First-principles data

Crystal, Case, Functional, Result
gas-phase reaction Ru(C2H5)Cp(CO) + Si(OH)2(OSiH3)2 → RuH(OSi(OH)(OSiH3)2)(C2H5)Cp(CO), second reactant: a molecular model of a geminal silanol; surface modeled: silica, ωB97X-D3(BJ), Hirshfeld charge on the Ru in the first reactant 0.29 e; H-O distance (reacting bond in the second reactant) 0.96 Å; H-O Mayer bond order (reacting bond in the second reactant) 0.93
oxidative addition Ru(C₆H₆)(g) + SiH₄(g) → RuH(C₆H₆)(SiH₃)(g), -, ωB97X-V, Hirshfeld charge on the Ru in the first reactant 0.20 e
gas-phase oxidative addition Ru(C2H5)Cp(CO) + SiH4 → RuH(C2H5)(SiH3)Cp(CO), -, ωB97X-D3(BJ), Hirshfeld charge on the Ru in the first reactant 0.29 e; Si-H distance (reacting bond in the second reactant) 1.48 Å; Si-H Mayer bond order (reacting bond in the second reactant) 0.96; Hirshfeld charge on the Si in the second reactant 0.29 e
gas-phase oxygen transfer Ru(chd)(CO)2 + N2O → RuO(chd)(CO)2 + N2, "chd: 1,3-cyclohexadiene", ωB97X-D3(BJ), Hirshfeld charge on the Ru in the first reactant 0.30 e; N-O distance (reacting bond in the second reactant) 1.18 Å; N-O Mayer bond order (reacting bond in the second reactant) 1.74; Hirshfeld charge on the N at the reaction site in the second reactant 0.22 e
the gas-phase oxidative addition Ru(chd)(CO)2 + HCl → RuH(chd)Cl(CO)2, "chd: 1,3-cyclohexadiene", ωB97X-D3(BJ), Hirshfeld charge on the Ru in the first reactant 0.30 e; Cl-H distance (reacting bond in the second reactant) 1.28 Å; Cl-H Mayer bond order (reacting bond in the second reactant) 0.99; Hirshfeld charge on the Cl in the second reactant -0.13 e
gas-phase reaction Ru(cymene) + Si(NH2)4 → RuH(NHSi(NH2)3)(cymene), second reactant: a molecular model of an amino group; surface modeled: silicon nitride; cymene: p-cymene, ωB97X-V, Hirshfeld charge on the Ru in the first reactant 0.19 e
the gas-phase reaction RuO4 + Si(OH)(NH2)3 → RuO3(OSi(NH2)3)(OH), second reactant: a molecular model of a silanol on nitride; surface modeled: silicon nitride, ωB97X-D3(BJ), Hirshfeld charge on the Ru in the first reactant 1.07 e; H-O distance (reacting bond in the second reactant) 0.96 Å; H-O Mayer bond order (reacting bond in the second reactant) 0.94
gas-phase reaction RuO4 + Si(OH)2(OSiH3)2 → RuO3(OSi(OH)(OSiH3)2)(OH), second reactant: a molecular model of a geminal silanol; surface modeled: silica, ωB97X-D3(BJ), Hirshfeld charge on the Ru in the first reactant 1.07 e; H-O distance (reacting bond in the second reactant) 0.96 Å; H-O Mayer bond order (reacting bond in the second reactant) 0.93